Computed values

monoclinic IrMn₃RhSe₈ (space group No. 8), at 4 GPa by rMS-RPBEl (remark: not the ground state) => average DOS within approximately ±0.4 eV of the Fermi level 0.477 states/eV per atom, spin polarization P close to the Fermi level 12.41 %, highest spin moment of any atom 3.689 μ_B
Cu10AlIn (space group P-62m), +1% biaxial strain in the (0001) plane by optB88-vdW => average DOS within approximately ±0.4 eV of the Fermi level 0.282 states/eV per atom
orthorhombic vanadium dioxide (space group No. 60) by PBEsol => average DOS within approximately ±0.4 eV of the Fermi level 0.490 states/eV per atom, spin polarization P close to the Fermi level 86.52 %, highest spin moment of any atom 1.065 μ_B
cubic As₆Cu₄N₁₂O (space group No. 217), fixed Cu₄P₆N₁₂O cell by LDA => average DOS within approximately ±0.4 eV of the Fermi level 0.463 states/eV per atom
hexagonal Mo₃ReS₈ (space group No. 187) by r²SCAN+D3(BJ) => average DOS within approximately ±0.4 eV of the Fermi level 0.301 states/eV per atom
trigonal BaFeO₆Pt (space group No. 163), spins antiparallel between neighbouring (0001) planes by r2SCAN (remark: doubtful: the cells may be in different spin or electronic states, so their differences needn't come from the stated change) => average DOS within approximately ±0.4 eV of the Fermi level 0.409 states/eV per atom, spin polarization P close to the Fermi level -41.69 %, total energy with respect to the ferromagnetically initialised solution -23.91 meV per Fe atom
monoclinic Co₄FeNi₈ (space group No. 12), at 2 GPa by r2SCAN => average DOS within approximately ±0.4 eV of the Fermi level 0.879 states/eV per atom, spin polarization P close to the Fermi level -68.05 %, highest spin moment of any atom 3.012 μ_B
orthorhombic MoS₈WZr₂ (space group No. 25) by r²SCAN+D3(BJ) => average DOS within approximately ±0.4 eV of the Fermi level 0.507 states/eV per atom
PdPtBi2O8 (space group P2/m), on the lattice of NiPtBi2O8 by optPBE-vdW (remark: doubtful: the average over energy may be far from the value at the Fermi level itself, and can even change the other way) => average DOS within approximately ±0.4 eV of the Fermi level 0.361 states/eV per atom
Sn2WMoSe8 (space group P3m1) by LDA => average DOS within approximately ±0.4 eV of the Fermi level 0.297 states/eV per atom
monoclinic CoPtSe₄ (space group No. 12) by rVV10 => average DOS within approximately ±0.4 eV of the Fermi level 0.494 states/eV per atom, ΔE vs. P2/m order -0.447 meV/atom
monoclinic CoMo₄NiRu₆ (space group No. 8), under uniaxial strain of +1.5% in the [001] direction by HSE06 => average DOS within approximately ±0.4 eV of the Fermi level 0.734 states/eV per atom
hexagonal AgAl₃NiPtZr₃ (space group No. 174) by HISS => average DOS within approximately ±0.4 eV of the Fermi level 0.408 states/eV per atom
Ti2Ta2Se7Te (space group Pm), -3% biaxial strain in the (001) plane by HSE06+D3(BJ) => average DOS within approximately ±0.4 eV of the Fermi level 0.308 states/eV per atom
Y3ScGa2Se6 (space group Cm), +0.8% biaxial strain in the (100) plane by HISS => average DOS within approximately ±0.4 eV of the Fermi level 0.388 states/eV per atom, strain-induced change in total energy 1.080 meV/atom, half-trace of the in-plane stress tensor (compression negative) 0.878 GPa
Ti4ZnRh (space group P4/nmm), -1.5% uniaxial strain along [110] by PBEsol => average DOS within approximately ±0.4 eV of the Fermi level 0.728 states/eV per atom, strain-induced change in total energy 1.839 meV/atom, uniaxial stress (+ tensile, − compressive) -2.216 GPa